[DFT-r2SCAN] Pd2Fe3Ni2 (space group R3m): near-Fermi-level density of states (DOS, window half-width ≈ 0.2 eV) = 0.877 states/eV per atom, spin polarization near E_F = -67.94 %, maximum site-projected spin moment = 3.124 Bohr magnetons
[DFT-PBEsol] CrRh (space group Pmma): near-Fermi-level density of states (DOS, window half-width ≈ 0.2 eV) = 0.999 states/eV per atom, ⟨v_F⟩ = 3.512 10⁵ m/s
[TM] ordered Mn₂FeGe₀.₅Si₀.₅ (space group P4̄m2), (001) plane strained biaxially by -3.6% (remark: doubtful): near-Fermi-level density of states (DOS, window half-width ≈ 0.2 eV) = 0.392 states/eV per atom, spin polarization near E_F = 71.70 %, maximum site-projected spin moment = 2.335 Bohr magnetons
[AM05] FeCoNi₂ (space group I4/mmm): near-Fermi-level density of states (DOS, window half-width ≈ 0.2 eV) = 0.729 states/eV per atom, ⟨v_F⟩ = 3.184 10⁵ m/s, spin polarization near E_F = -57.22 %, maximum site-projected spin moment = 2.691 Bohr magnetons
[WC] B2 NiTi: near-Fermi-level density of states (DOS, window half-width ≈ 0.2 eV) = 1.375 states/eV per atom, ⟨v_F⟩ = 3.448 10⁵ m/s
[DFT-PBEsol] SrZn2InGe (space group I4mm): near-Fermi-level density of states (DOS, window half-width ≈ 0.2 eV) = 0.222 states/eV per atom
[DFT (LDA)] Sn₂ZrSeTe₅ (space group P3m1): near-Fermi-level density of states (DOS, window half-width ≈ 0.2 eV) = 0.344 states/eV per atom
[BEEF-vdW] TiNi₃Au₂ (space group Cmmm): near-Fermi-level density of states (DOS, window half-width ≈ 0.2 eV) = 0.545 states/eV per atom
[DFT-PBEsol] TiCoGa₂ (space group Cmcm): near-Fermi-level density of states (DOS, window half-width ≈ 0.2 eV) = 0.548 states/eV per atom, G_VRH = 63.26 GPa, E_Hill = 166.6 GPa, VRH Poisson's ratio = 0.317, polycrystalline longitudinal sound velocity = 5.639 km s⁻¹, shear sound speed (polycrystalline) = 2.918 km s⁻¹
[HSE12s] Sc4FeSeS2 (space group P2/m): near-Fermi-level density of states (DOS, window half-width ≈ 0.2 eV) = 0.068 states/eV per atom
[DFT (LDA)] L12 TiPd₃, uniaxial [111] strain of -1.2%: near-Fermi-level density of states (DOS, window half-width ≈ 0.2 eV) = 0.545 states/eV per atom, ⟨v_F⟩ = 2.150 10⁵ m/s, strain-induced change in total energy = 2.150 meV/atom, σ_uniaxial (tensile > 0) = -4.109 GPa
[TPSS] IrRu₄Ag (space group P3m1), using the IrCo₄Ag cell parameters: near-Fermi-level density of states (DOS, window half-width ≈ 0.2 eV) = 0.762 states/eV per atom
[DFT-HSE06] Hg₇Cu (space group I4/mmm): near-Fermi-level density of states (DOS, window half-width ≈ 0.2 eV) = 0.266 states/eV per atom
[r²SCAN+D3(BJ)] TiSe2 (space group P63mc), +0.8% biaxial strain in the (0001) plane: near-Fermi-level density of states (DOS, window half-width ≈ 0.2 eV) = 0.249 states/eV per atom, strain-induced change in total energy = 1.062 meV/atom, half-trace of the in-plane stress tensor (compression negative) = 1.117 GPa
[rev-vdW-DF2] Ni₂Cu₂Al₃ (space group I4mm), (001) plane strained biaxially by +2.4%: near-Fermi-level density of states (DOS, window half-width ≈ 0.2 eV) = 0.333 states/eV per atom
[DFT-r2SCAN] ordered Fe₂CoSi₀.₅Ge₀.₅ (space group P4̄m2): near-Fermi-level density of states (DOS, window half-width ≈ 0.2 eV) = 0.604 states/eV per atom, spin polarization near E_F = -28.07 %, maximum site-projected spin moment = 2.826 Bohr magnetons
[PBEsol+SOC] Ir₇RhNi₂ (space group P3m1): near-Fermi-level density of states (DOS, window half-width ≈ 0.2 eV) = 1.343 states/eV per atom
[r²SCAN+rVV10] In₂BNP₂ (space group Cm): near-Fermi-level density of states (DOS, window half-width ≈ 0.2 eV) = 0.026 states/eV per atom
[DFT-HSE06] Fe₇Pt (space group I4/mmm): near-Fermi-level density of states (DOS, window half-width ≈ 0.2 eV) = 0.345 states/eV per atom, spin polarization near E_F = -32.86 %, maximum site-projected spin moment = 3.121 Bohr magnetons
[DFT-PBEsol] ordered Sb₂S₀.₅Se₂.₅ (space group C2/m), -3.6% biaxial strain in (001), no Poisson relaxation: near-Fermi-level density of states (DOS, window half-width ≈ 0.2 eV) = 0.201 states/eV per atom, strain-induced change in total energy = 23.38 meV/atom, half-trace of the in-plane stress tensor (compression negative) = -4.008 GPa
[WC] RhNiCu3Al5 (space group P4mm), +2% biaxial strain in the (100) plane, other dimensions held: near-Fermi-level density of states (DOS, window half-width ≈ 0.2 eV) = 0.321 states/eV per atom
[r²SCAN-L] BaYPdNiO₅ (space group P4mm): near-Fermi-level density of states (DOS, window half-width ≈ 0.2 eV) = 0.304 states/eV per atom
[DFT-r2SCAN] KIn₂TiCl₆ (space group R3), uniaxial [11̄00] strain of -2%: near-Fermi-level density of states (DOS, window half-width ≈ 0.2 eV) = 0.496 states/eV per atom, spin polarization near E_F = 100 %, maximum site-projected spin moment = 0.911 Bohr magnetons
[DFT-HSE06] Ti₂MoSeTe₅ (space group Cm): near-Fermi-level density of states (DOS, window half-width ≈ 0.2 eV) = 0.530 states/eV per atom